Computed values

a-HfO2 slab with 6.7 surface OH per nm², reaction O-H* + HfCp(NMe2)3 → O-Hf(C5H5)(NMe2)2* + HNMe2 (HfCp(NMe2)3 = (cyclopentadienyl)tris(dimethylamido)hafnium) at a full inhibitor layer of octylphosphonic acid (bound by OctPO3H2 + OH* → PC8H17O3* + H* + H2O; 5.0 per nm²), less one molecule per cell,, 1.19 nm² cell, gas at 10 Pa; transition-state theory on ωB97M-V//r2SCAN+rVV10 (remark: not checked against measurements; from a constrained structure, not a true saddle; one patch of a glass that a learned potential made; the final products' energy is unknown; the reference layer relaxed to a lower form; with estimated vibrations); log10 of the net rate per site in s⁻¹ at 150 °C, ignoring competing reactions: -84.6; log10 of the net rate per site in s⁻¹ at 250 °C, ignoring competing reactions: -69.8; log10 of the net rate per site in s⁻¹ at 350 °C, ignoring competing reactions: -59.8
a-SiO2 slab with 4.1 surface OH per nm², bis(ethylcyclopentadienyl)ruthenium adsorbed on a full inhibitor layer of benzoic acid (bound by PhCOOH + OH* → C7H5O2* + H2O; 3.4 per nm²), 1.45 nm² cell; HSE06-D3(BJ)//r2SCAN+rVV10 (remark: not checked against measurements; one patch of a glass that a learned potential made; the slab has a lower form); ΔE_ads for the molecularly adsorbed state (negative = stable): -0.84 eV
O-covered TiN(111) (1 ML O in the sites the next N layer would occupy), 1/3 of the O carrying H, reaction Ru(C6H6)(chd) → Ru(C6H6)* + chd (Ru(C6H6)(chd) = (benzene)(1,3-cyclohexadiene)ruthenium), 0.93 nm² cell; rev-vdW-DF2//r2SCAN+rVV10 (remark: not checked against measurements); energy of the separated products relative to the separated reactants: 1.48 eV
clean W(110) surface, reaction MoO2(acac)2 → MoO(acac)2* + O* (MoO2(acac)2 = bis(acetylacetonato)dioxomolybdenum) at a full inhibitor layer of butanethiol (bound by BuSH → C4H9S* + ½ H2; 6.1 per nm²), 1.48 nm² cell; optB88-vdW//r2SCAN+rVV10 (remark: not checked against measurements; from a constrained structure, not a true saddle); energy of the transition state with respect to the separated reactants: 5.02 eV; activation barrier relative to the adsorbed state: 5.91 eV; inhibitor-induced shift in transition-state energy (inhibited minus uninhibited surface, each at its best site): 10.47 eV
clean Cu(111) surface, reaction [C4H9S]* + Ru(acac)2(CO)2 → acac* + [C4H9S]Ru(acac)(CO)2 (Ru(acac)2(CO)2 = bis(acetylacetonato)dicarbonylruthenium) at a full inhibitor layer of butanethiol (bound by BuSH → C4H9S* + ½ H2; 6.1 per nm²), 1.48 nm² cell, gas at 10 Pa; transition-state theory on optB88-vdW//r2SCAN+rVV10 (remark: not checked against measurements; a structure isn't fully relaxed; a surface atom is drawn up, over an unknown barrier; an inhibitor lifts off the surface, over an unknown barrier; from a constrained structure, not a true saddle; with estimated vibrations); log10(k/s⁻¹) from the adsorbed state at 250 °C: -23.5
clean Mo(110) surface, reaction MoF6 → MoF4* + F* + F* at a full inhibitor layer of pyridine (bound by pyridine → C5H4N* + ½ H2; 4.6 per nm²), 1.54 nm² cell, gas at 10 Pa; transition-state theory on rev-vdW-DF2//r2SCAN+rVV10 (remark: not checked against measurements; each molecule is taken to wait as the bound ion; from a constrained structure, not a true saddle; the adsorbed precursor is ionized, so this holds only at about one per cell; the inhibitors move aside, over an unknown barrier; the product can fall back, so it assumes a further step that takes 1 s; the top may be a constrained point on the way into the layer; with estimated vibrations); log10 of the net rate per site in s⁻¹ at 250 °C, ignoring competing reactions: -4.5; log10 of the net rate per site in s⁻¹ at 400 °C, ignoring competing reactions: -3.7; log10 of the net rate per site in s⁻¹ at 550 °C, ignoring competing reactions: -3.5
clean Ru(0001) surface, reaction Ru(tmm)(CO)3 → Ru(tmm)(CO)2* + CO* (Ru(tmm)(CO)3 = tricarbonyl(trimethylenemethane)ruthenium) at a full inhibitor layer of phenol (bound by phenol → C6H5O* + ½ H2; 2.5 per nm²), 1.57 nm² cell; r2SCAN+rVV10 (remark: the inhibitors move aside, over an unknown barrier); shorter reacting Ru–C bond distance at the saddle point: 2.50 angstrom; reacting Ru-C distance at the transition state (longer of two): 3.03 angstrom; d(Ru–Ru) of the reacting atoms at the TS: 2.67 angstrom
bare cubic TaN(100), distorted, reaction HfCl4 → HfCl3* + Cl* at a full inhibitor layer of aniline (bound by aniline → C6H6N* + ½ H2; 3.9 per nm²), less one molecule per cell,, 1.54 nm² cell, gas at 10 Pa; transition-state theory on optB88-vdW//r2SCAN+rVV10 (remark: not checked against measurements; its electronic state is in doubt; the ideal slab's distortion is peculiar to this cell; the product can fall back, so it assumes a further step that takes 1 s; with estimated vibrations); log10 of the net rate per site in s⁻¹ at 150 °C, ignoring competing reactions: -0.1; log10 of the net rate per site in s⁻¹ at 250 °C, ignoring competing reactions: -0.1; log10 of the net rate per site in s⁻¹ at 350 °C, ignoring competing reactions: -0.1
pristine amorphous Al2O3, tetrakis(tert-butoxo)hafnium adsorbed, 1.11 nm² cell, gas at 10 Pa; transition-state theory on ωB97M-V//r2SCAN+rVV10 (remark: not checked against measurements; crowded by its periodic images; one patch of a glass that a learned potential made); log10 of the fractional coverage of physisorbed or chemisorbed intact molecules in equilibrium with the gas at 250 °C, not counting reactions: 0.0